Calculated properties

cubic plutonium monosilicide (PuSi) [Pm-3m, no. 221] by GAM => formation energy -0.15 eV/atom
tetragonal ordered GeS0.8Se0.2 [I4/m, no. 87] by PET-OMat-S (machine-learned potential) => formation energy -0.20 eV/atom
AgCuCdSiTe4 [I-4] by r²SCAN => formation energy -0.23 eV/atom
monoclinic Mn1 Pt1 S3 Se1 [Cm, no. 8] by r2SCAN+rVV10 (remark: doubtful: it includes the strain energy of another functional's geometry) => formation energy -0.62 eV/atom